Computed values

- Ga4SnSb2Se in I-42m: r2SCAN+rVV10 density-of-states mass of conduction electrons 0.046 m_e, effective conduction band density of states (300 K) 2.5e+17 per cm³, gap to the next-higher conduction band 0.64 eV, hole effective mass m_h* 0.33 m_e, effective hole mass for density of states calculations 0.47 m_e, valence-band effective DOS at 300 K 8.1e+18 per cm³
- C14H17N3O4S in P-1: r2SCAN+rVV10 density-of-states mass of conduction electrons 12 m_e, effective conduction band density of states (300 K) 1.1e+21 per cm³, gap to the next-higher conduction band 0.03 eV, hole effective mass m_h* 7.2 m_e, effective hole mass for density of states calculations 7.4 m_e, valence-band effective DOS at 300 K 5e+20 per cm³
- ErHBrCl in P-3m1: r2SCAN+rVV10 density-of-states mass of conduction electrons 4.4 m_e, effective conduction band density of states (300 K) 2.3e+20 per cm³, gap to the next-higher conduction band 0.03 eV, hole effective mass m_h* 1.6 m_e, effective hole mass for density of states calculations 2.3 m_e, valence-band effective DOS at 300 K 8.7e+19 per cm³
- SrZn2P2 in I4/mmm: DFT (r2SCAN) density-of-states mass of conduction electrons 0.37 m_e, effective conduction band density of states (300 K) 5.6e+18 per cm³, gap to the next-higher conduction band 0.78 eV, hole effective mass m_h* 0.41 m_e, effective hole mass for density of states calculations 0.71 m_e, valence-band effective DOS at 300 K 1.5e+19 per cm³
- Ba2ScInSe5 in Cmc21: r2SCAN+rVV10 density-of-states mass of conduction electrons 0.52 m_e, effective conduction band density of states (300 K) 9.5e+18 per cm³, gap to the next-higher conduction band 0.14 eV, hole effective mass m_h* 1.3 m_e, effective hole mass for density of states calculations 1.5 m_e, valence-band effective DOS at 300 K 4.8e+19 per cm³
- Na5CuO4 in P4/nmm: DFT (r2SCAN) density-of-states mass of conduction electrons 0.95 m_e, effective conduction band density of states (300 K) 2.3e+19 per cm³, gap to the next-higher conduction band 0.86 eV, hole effective mass m_h* 2.6 m_e, effective hole mass for density of states calculations 2.8 m_e, valence-band effective DOS at 300 K 1.2e+20 per cm³
- MgV3O8 in C2/c: r2SCAN+U density-of-states mass of conduction electrons 14 m_e, effective conduction band density of states (300 K) 1.3e+21 per cm³, energy of the next same-spin conduction band above the lowest conduction band 0.00 eV, hole effective mass m_h* 5.2 m_e, effective hole mass for density of states calculations 4.6 m_e, valence-band effective DOS at 300 K 2.5e+20 per cm³
- Rb2Cr2O7 in P21/c: DFT (r2SCAN) density-of-states mass of conduction electrons 20 m_e, effective conduction band density of states (300 K) 2.3e+21 per cm³, gap to the next-higher conduction band 0.00 eV, hole effective mass m_h* 45 m_e, effective hole mass for density of states calculations 23 m_e, valence-band effective DOS at 300 K 2.7e+21 per cm³
- RhAsCl2 in P3m1: r2SCAN+rVV10 density-of-states mass of conduction electrons 1.0 m_e, effective conduction band density of states (300 K) 2.6e+19 per cm³, gap to the next-higher conduction band 1.16 eV, hole effective mass m_h* 1.9 m_e, effective hole mass for density of states calculations 6.6 m_e, valence-band effective DOS at 300 K 4.3e+20 per cm³
- K2PuNb3O12 in R-3m: DFT (r2SCAN) density-of-states mass of conduction electrons 1.2 m_e, effective conduction band density of states (300 K) 3.5e+19 per cm³, energy of the next same-spin conduction band above the lowest conduction band 0.21 eV, hole effective mass m_h* 3.4 m_e, effective hole mass for density of states calculations 7.5 m_e, valence-band effective DOS at 300 K 5.1e+20 per cm³
- CuMnV4O12 in C2: r2SCAN+U density-of-states mass of conduction electrons 2.8 m_e, effective conduction band density of states (300 K) 1.2e+20 per cm³, energy of the next same-spin conduction band above the lowest conduction band 1.18 eV, energy distance to the bottom of the conduction band of opposite spin 1.40 eV, hole effective mass m_h* 18 m_e, effective hole mass for density of states calculations 12 m_e
- PtSeS in R-3m: r2SCAN+rVV10 density-of-states mass of conduction electrons 1.1 m_e, effective conduction band density of states (300 K) 3e+19 per cm³, gap to the next-higher conduction band 0.58 eV, hole effective mass m_h* 1.1 m_e, effective hole mass for density of states calculations 4.6 m_e, valence-band effective DOS at 300 K 2.5e+20 per cm³
- CsK4Cl5 in Immm: r2SCAN+rVV10 density-of-states mass of conduction electrons 0.45 m_e, effective conduction band density of states (300 K) 7.5e+18 per cm³, gap to the next-higher conduction band 0.82 eV, hole effective mass m_h* 1.3 m_e, effective hole mass for density of states calculations 5.5 m_e, valence-band effective DOS at 300 K 3.2e+20 per cm³
- TlAg2InCl6 in R3: r2SCAN+rVV10 density-of-states mass of conduction electrons 1.2 m_e, effective conduction band density of states (300 K) 3.5e+19 per cm³, gap to the next-higher conduction band 1.20 eV, hole effective mass m_h* 1.9 m_e, effective hole mass for density of states calculations 5.7 m_e, valence-band effective DOS at 300 K 3.4e+20 per cm³
- MgMo3S4 in P-1: DFT (r2SCAN) density-of-states mass of conduction electrons 1.9 m_e, effective conduction band density of states (300 K) 6.8e+19 per cm³, gap to the next-higher conduction band 0.25 eV, hole effective mass m_h* 1.8 m_e, effective hole mass for density of states calculations 3.0 m_e, valence-band effective DOS at 300 K 1.3e+20 per cm³
- BaAgAuSiTe4 in C2: r2SCAN+rVV10 density-of-states mass of conduction electrons 0.68 m_e, effective conduction band density of states (300 K) 1.4e+19 per cm³, gap to the next-higher conduction band 1.44 eV, hole effective mass m_h* 0.52 m_e, effective hole mass for density of states calculations 0.95 m_e, valence-band effective DOS at 300 K 2.3e+19 per cm³
- Na2BeGeCl6 in R3: r2SCAN+rVV10 density-of-states mass of conduction electrons 3.8 m_e, effective conduction band density of states (300 K) 1.8e+20 per cm³, gap to the next-higher conduction band 0.22 eV, hole effective mass m_h* 7.1 m_e, effective hole mass for density of states calculations 14 m_e, valence-band effective DOS at 300 K 1.4e+21 per cm³
- RbBa2ReO6 in P2_1/c: DFT (r2SCAN) density-of-states mass of conduction electrons 1.5 m_e, effective conduction band density of states (300 K) 4.4e+19 per cm³, gap to the next-higher conduction band 0.00 eV, hole effective mass m_h* 5.4 m_e, effective hole mass for density of states calculations 8.2 m_e, valence-band effective DOS at 300 K 5.9e+20 per cm³
- KTlGeSeS2 in P-1: r2SCAN+rVV10 density-of-states mass of conduction electrons 1.7 m_e, effective conduction band density of states (300 K) 5.8e+19 per cm³, gap to the next-higher conduction band 0.65 eV, hole effective mass m_h* 1.2 m_e, effective hole mass for density of states calculations 1.5 m_e, valence-band effective DOS at 300 K 4.7e+19 per cm³
- CoGa2TeO8 in Cmmm: r2SCAN+U density-of-states mass of conduction electrons 11 m_e, effective conduction band density of states (300 K) 9.7e+20 per cm³, energy of the next same-spin conduction band above the lowest conduction band 0.17 eV, hole effective mass m_h* 1.7 m_e, effective hole mass for density of states calculations 1.7 m_e, valence-band effective DOS at 300 K 5.4e+19 per cm³
- RbCuAuCl6 in P1: r2SCAN+rVV10 density-of-states mass of conduction electrons 8.3 m_e, effective conduction band density of states (300 K) 6e+20 per cm³, energy of the next same-spin conduction band above the lowest conduction band 0.31 eV, energy distance to the bottom of the conduction band of opposite spin 0.33 eV, hole effective mass m_h* 16 m_e, effective hole mass for density of states calculations 9.9 m_e
- Ac6MoO12 in R-3: DFT (r2SCAN) density-of-states mass of conduction electrons 12 m_e, effective conduction band density of states (300 K) 9.8e+20 per cm³, gap to the next-higher conduction band 0.05 eV, hole effective mass m_h* 5.9 m_e, effective hole mass for density of states calculations 14 m_e, valence-band effective DOS at 300 K 1.3e+21 per cm³
- SrMnCr2O8 in P-3m1: r2SCAN+U density-of-states mass of conduction electrons 3.2 m_e, effective conduction band density of states (300 K) 1.5e+20 per cm³, energy of the next same-spin conduction band above the lowest conduction band 0.15 eV, energy distance to the bottom of the conduction band of opposite spin 0.13 eV, hole effective mass m_h* 6.6 m_e, effective hole mass for density of states calculations 11 m_e
- Cs4IrO4 in C2/m: DFT (r2SCAN) density-of-states mass of conduction electrons 6.5 m_e, effective conduction band density of states (300 K) 4.2e+20 per cm³, energy of the next same-spin conduction band above the lowest conduction band 0.00 eV, effective hole mass for density of states calculations 17 m_e, valence-band effective DOS at 300 K 1.8e+21 per cm³, E(VB) − E(VB−1) in the spin channel of the valence-band maximum 0.53 eV